Simulation summary

IrRh₃Sr₂ in R3̄m, rhombohedral
functional: DFT (PBEsol)
volume: 19 Å³/atom

cubic CZr₂ in Fd3̄m, cubic, (001) face, 9.3-Å-thick slab
functional: r²SCAN+SOC
work function: 3.5 eV